Computed values

Crystal, Symmetry, System, Method, Remark, Result
gaseous HfCl3(dmp), -, name: trichloro(3-dimethylaminopropyl)hafnium, G0W0@ωB97X-D3(BJ)//ωB97X-D3(BJ), not checked against measurements, "binding energy of occupied level 25 (counted from the highest, with levels of like energy grouped) 29.8 eV"
gas-phase reaction Zn(C5Me5)2 → Zn(C5Me5) + C5Me5, -, -, ωB97M-V//PBE0-D3(BJ), not checked against measurements, Gibbs energy of reaction at 700 K and 1 bar 100 kJ/mol
the reaction Al(C2H5)(EtCp)* → Al(EtCp)* + C2H5* on Al/Ir-terminated IrAl(110), -, -, harmonic transition-state theory on r²SCAN+rVV10//rev-vdW-DF2, "the same calculation in rev-vdW-DF2 missed its lab check on barriers; an adsorbate's ring lies on the surface, and has nearly left its metal; a much lower path may exist; no saddle was found on the path", log10 of the forward rate constant in s⁻¹ (200 °C) 1.1; log10 of the forward rate constant in s⁻¹ (300 °C) 3.5; log10 of the forward rate constant in s⁻¹ (400 °C) 5.2
aqueous half-reaction [WO2F2(OH)(H2O)]⁻ + H⁺ + e⁻ ⇌ [WOF2(OH)2]⁻ + H2O, -, -, r²SCAN-D4/SMD//B3LYP-D4 with 12 explicit outer waters, the method's mean absolute error on like measurements is 0.30 V, standard reduction potential vs SHE -0.92 V
polar orthorhombic (Pca21) HfO2 with Y on 6.25% of the cation sites and compensating vacancies on 1.56% of the O sites, -, "(111) film at +1% biaxial strain, one quasi-random Hf30Y2O63 cell, uniform polarization reversal with the polar and spacer layers swapping roles", r²SCAN+rVV10, not checked against measurements; another path to the same state is lower, switching barrier 88.0 meV per formula unit
monoclinic hafnium dioxide, -, "tungsten on the hafnium site adjacent to an interstitial hydrogen atom, total magnetic moment 0 μB for q = +3 and 1 μB for q = +2", DD-r²SCAN, the pair isn't bound at some charges; such values missed their lab check, "relaxation energy (charge +3, from the geometry of charge +2) 0.94 eV; Huang Rhys factor (charge +3, from the geometry of charge +2) 17; effective phonon energy (charge +3, along the +3/+2 configuration coordinate) 48 meV; relaxation energy (charge +2, from the geometry of charge +3) 0.98 eV; Huang Rhys factor (charge +2, from the geometry of charge +3) 18; effective phonon energy (charge +2, along the +3/+2 configuration coordinate) 47 meV"
bare Pt(111), -, "reaction AlMe2* → AlMe* + Me* (further dissociation; following AlMe3 → AlMe2* + Me*; the grafted Al is bonded to three Pt of the surface), 1.07 nm² cell", r²SCAN+rVV10, "not checked against measurements; a ligand had already left the adsorbed group, unlike in the equation; its electronic state is in doubt; the starting fragment isn't quite the equation's; the starting surface has a lower form", activation barrier (from the start of the path) 1.42 eV; reverse barrier 0.50 eV
β-gallia, -, "germanium on the gallium site adjacent to titanium on the gallium site, charge +1, spin 1/2, on the Ga site with 4 O at a mean 1.84 Å and the Ga site with 6 O at a mean 2.00 Å, about C1 symmetry, nucleus: Ga with 6 O at 1.93 to 2.07 Å, 3.05 Å from the atom with the most spin", HSE06, -, quadrupole coupling eQVzz/h of ⁶⁹Ga 7.45 MHz; field-gradient asymmetry η 0.74; net spin on the atom (in its Voronoi cell) 0.007 electrons; net s spin on the atom (in its PAW sphere) 0.006 electrons; net p spin on the atom (in its PAW sphere) 0.002 electrons; net d spin on the atom (in its PAW sphere) 0.001 electrons
boron nitride (BN), #216, "yttrium on the boron site adjacent to a missing boron atom, in the most stable geometry along its diffusion pathway", GGA-PBEsol, not checked against measurements, "relaxation volume (charge -3, Fermi level at the valence band top) 19.6 Å³; relaxation volume (charge -3, Fermi level at the conduction band bottom) 18.3 Å³"
wurtzite AlN, P63mc, "Sc on Al's site next to interstitial H, net spin 0 μB at charge +1 and 1 μB at charge 0, in a metastable form at charge 0", DD-r²SCAN + one-dimensional multiphonon theory with HSE06 coupling, "one charge is never the lowest (negative U); from an extrapolated curve; such values missed their lab check badly, and real capture can be far faster", direct multiphonon capture cross-section at 300 K (electron capture at charge +1) 4e-14 cm²
"bare WC(0001), ending in W", -, "ordered monolayer of the carboxylic acid C19H38O2 (R-COOH → RCOO* + ½ H2, R = octadecyl), packing density 3.9 molecules/nm², 2 per supercell", BEEF-vdW on rev-vdW-DF2 geometries, "not checked against measurements; a carboxylate has bent over, and binds through its carbon too", "reaction energy per molecule (from the uncoated surface and the gas, negative if favourable) -2.74 eV"
the reaction Ru(EtCp)2* → Ru(cyclo[C(CH2CH2)CHCHCHCH])(EtCp)* + H* on Ru(10-11), -, -, harmonic transition-state theory on RPBE//rev-vdW-DF2, "an adsorbate's ring lies on the surface, and has nearly left its metal", "log10 of the backward rate constant in s⁻¹ (300 °C, per site at unit coverages) -9.9"
oxygen vacancy in amorphous In–Sn–O (In:Sn = 9:1), -, -, HSE06, "a learned potential made the glass; probably too shallow; leaves out levels buried in the valence band; some of its traps are shallow in r2SCAN, and may ionise in a larger cell", standard deviation over sites of the filled Kohn-Sham defect level (charge 0) 0.34 eV
copper (Cu), #225, "(100) cleavage through a layer of substitutional Te on Cu sites, 3.92 Te atoms/nm² (1 per 4 primitive surface cells), charge-neutral supercell, cleaved between atomic layers 1.79 Å apart", RPBE on rescaled r²SCAN geometries, the same calculation in r2SCAN missed its lab check, "change in the relaxed work of separation per Te atom (its segregation energy from the crystal to the new surface, negative if it embrittles) -2.12 eV; relative change in the relaxed work of separation (from the pure crystal's) -50.6 %"
"zinc-blende ZnS(110) with one H2S per top-layer Zn, one third dissociated to SH + H", -, "surface Zn atom (bonded to 3 S, and to Br of the adsorbate; 2.0 Å below the adsorbate-free surface's top heavy atom) beside reacted HBr (split into Br (on Zn) and H (on S)), coverage 0.82 × 10¹⁴ cm⁻²", r²SCAN ΔSCF on r²SCAN+rVV10 geometries, "its lab check passed, but had no case like this; the surface is metastable, as it has a lower form; its calibration, in a metal, may not carry over; other products may be lower", "core-level Zn 2p3/2 binding energy (from the vacuum level of the adsorbate-free surface, calibrated to one measured line) 1026.44 eV"
α-cristobalite SiO2(101) slab with single (Q3) silanols at a coverage of 4.9 nm⁻², -, "Ga atom (in CH5GaN; bonded to N and C, and to 2 O of the surface) of the adsorbed product of the step O-GaMe2* + NH3 → O-GaMe(NH2)* + CH4 (earlier: GaMe3 binds at O-H and loses Me as CH4), coverage 0.61 × 10¹⁴ cm⁻²", r²SCAN ΔSCF on r²SCAN+rVV10 geometries, not checked against measurements; the product may have lower forms, core-level Ga 2p3/2 binding-energy shift (relative to Ga bonded to 3 C in gaseous GaMe3) 0.52 eV; initial-state part of the Ga 2p3/2 shift (relative to Ga bonded to 3 C in gaseous GaMe3) 0.91 eV; final-state (screening) part of the Ga 2p3/2 shift (relative to Ga bonded to 3 C in gaseous GaMe3) -0.39 eV